{"formula": "Sr2Cu2SiGe3", "sg": "Amm2", "xc": "PET-OMAD-S (machine-learned potential)", "enthalpy of formation [eV atom⁻¹]": -0.4}
{"formula": "tetragonal Ni3Fe", "sg": "I4/mmm", "xc": "DFT (r2SCAN)", "enthalpy of formation [eV atom⁻¹]": -0.1}
{"formula": "cubic Co4Mn3Fe", "sg": "Im-3m", "xc": "DFT (r2SCAN)", "enthalpy of formation [eV atom⁻¹]": -0.2}
{"formula": "Ta16AgAu", "sg": "C2/m", "xc": "PET-MAD-S 1.6 (machine-learned potential)", "enthalpy of formation [eV atom⁻¹]": 0.0}
{"formula": "HfZrNbN2", "sg": "R3m", "xc": "DFT (PBEsol)", "enthalpy of formation [eV atom⁻¹]": -1.5}
{"formula": "tetragonal MgCdHg2Se4", "sg": "I-42m", "xc": "DFT (PBEsol)", "enthalpy of formation [eV atom⁻¹]": -0.5}
{"formula": "BaRh2Sn", "sg": "P63/mmc", "xc": "LDA+SOC", "enthalpy of formation [eV atom⁻¹]": -0.4}
{"formula": "orthorhombic ScZr4In", "sg": "Cmmm", "xc": "DFT (LDA)", "remark": "doubtful: it includes the strain energy of another functional's geometry", "enthalpy of formation [eV atom⁻¹]": -0.2}